First-principles data

- Cs2NaInH6 (Fm-3m): r2SCAN shifted to the HSE06 gap direct absorption coefficient at 589 nm 0.00 per μm, ideal solar conversion efficiency of a 0.5 micron thick PV cell without phonon-assisted absorption 0.6 %
- YMg3Cu (Cmmm): r2SCAN bulk elastic modulus 52 GPa
- K2Hg3Ge2Se8 (Aea2, orthorhombic): r2SCAN+rVV10 mean Bader basin volume V_Bader of K 21.2 Å3, mean Bader basin volume V_Bader of Hg 26.5 Å3, mean Bader basin volume V_Bader of Ge 15.2 Å3, mean Bader basin volume V_Bader of Se 34.3 Å3
- C9H4Cl3IO (P-1, triclinic): r2SCAN + SOC spin-orbit-induced spin splitting in the valence band 0.00 meV, valence-band spin-splitting constant 0.00 eV Å, CB spin splitting 0.00 meV, spin-splitting parameter α of the conduction band 0.00 eV Å
- Sr3Ag2Br8 (C2/m, monoclinic): HSE06 theoretical bandgap 4.09 eV
- Pd5SiSb (P4/mmm, tetragonal): r2SCAN density of states at the Fermi energy 0.35 per eV per atom
- LiCo(CO3)2 (R-3, rhombohedral): r2SCAN + SOC spin-orbit-induced spin splitting in the valence band 0.00 meV, valence-band spin-splitting constant 0.00 eV Å, CB spin splitting 0.00 meV, spin-splitting parameter α of the conduction band 0.00 eV Å
- Sc4RuZnGa2 (R-3m, rhombohedral): r2SCAN V/N 17.9 Å³ per atom
- Rh2Zn2B (P4/mbm, tetragonal): r2SCAN energy width ΔE of the hyperbolic window 0.65 eV, interband ε2 averaged over 800–2500 nm 12
- MnAu4 (I4/m, tetragonal): r2SCAN plasma energy ħω_p 7.01 eV, Fermi velocity vF (rms) 10.6 ×10⁵ m/s, product of resistivity and mean free path 11.2 ×10⁻¹⁶ Ω m², lowest Drude plasma frequency 6.82 eV, maximum Drude plasma frequency 7.10 eV, ρλ product along the best axis 11.0 ×10⁻¹⁶ Ω m²
- NaCoNbSe3 (P21/m, monoclinic): r2SCAN shifted to the HSE06 gap index of refraction along b at a wavelength of 589 nm 3.04, refractive index n at 22° from [100] (λ = 589 nm) 2.79, n at 589 nm along the indicatrix axis 42° from the crystallographic c axis 4.31
- MnCrV4O12 (P1): r2SCAN+U bulk elastic modulus 69 GPa
- Ti4Nb4Mo3 (C2/m, monoclinic): r2SCAN unscreened intraband plasma energy 3.97 eV, minimum Drude plasma frequency over polarization directions 3.20 eV, energy of the lowest-lying plasmon 10.53 eV, plasmonic quality factor −ε1/ε2 at 633 nm 0.20, αs (opaque sample) 34 %, visible light transmission (VLT) through a 10 nm film 21 %
- ordered Zr0.5Ti0.5Co (Fm-3m, cubic): r2SCAN bulk elastic modulus 142 GPa
- ordered Na0.6Li0.4Br0.6Cl0.4 (I4/mmm, tetragonal): r2SCAN+rVV10 splitting of the top two valence bands 0.00 eV
- Li5AgCl6 (C2/m, monoclinic): r2SCAN dNN(Li–Cl) 2.48 Å, dNN(Ag–Cl) 2.71 Å